crystal & system & theory & remark & anharmonic frequency (Morse estimate) [1/cm] \\
\hline
α-cristobalite SiO$_{2}$(101) slab bearing 4.9 single silanols (≡Si-OH) per square nanometer of surface & band of the O-H stretch of weakly hydrogen-bonded OH bonded to Si (one mode per cell) at the reacting site after the step O-HfCl3* + H2S → O-HfCl2(SH)* + HCl (earlier: HfCl4 binds at O-H and loses Cl as HCl), cell area 1.6 nm² & r2SCAN+rVV10 & such values missed their lab check in r2SCAN+rVV10; the product may have lower forms; rough for a hydrogen-bonded group & 3138 \\
AlN(10$\bar{1}$0) with NH$_{2}$ and H coadsorbed one per site on all first-layer Al and N atoms respectively & band of the free N-H stretch of hydrogen-bonded NH2 bonded to Al (one mode per cell) at the reacting site after the step N-H* + HfCl4 → N-HfCl3* + HCl, cell area 0.9 nm² & r2SCAN+rVV10 & noisy force constants; the product may have lower forms; rough for a hydrogen-bonded group & 3413 \\
(0001) surface of β-Si$_{3}$N$_{4}$ bearing 6.0 NH$_{2}$ and 6.0 NH per square nanometer & band of the antisymmetric N-H stretch of hydrogen-bonded NH2 bonded to Si (one mode per cell) at the reacting site before the step N-MoF5* + NH3 → N-MoF4(NH2)* + HF (earlier: MoF6 binds at N-H and loses F as HF; one surface proton had also moved), cell area 1.5 nm² & r2SCAN+rVV10 & such values missed their lab check in r2SCAN+rVV10; rough for a hydrogen-bonded group & 3416 \\